When Na8VP4 (Fd-3m) is calculated with r²SCAN, the Vzz(V) is 0.00 ×10²¹ V/m², the Vzz(P) is -0.93 ×10²¹ V/m² and the P-site field-gradient asymmetry parameter is 0.00. When SrMg5In2 (Immm) is calculated with r²SCAN, the Vzz(Sr) is 4.54 ×10²¹ V/m², the Sr-site field-gradient asymmetry parameter is 0.11, the Sr quadrupolar coupling constant CQ (absolute value) is 33.5 MHz, the highest ν_NQR(Sr) is 5.57 MHz, the Vzz(In) is -1.43 ×10²¹ V/m² and the In-site field-gradient asymmetry parameter is 0.89.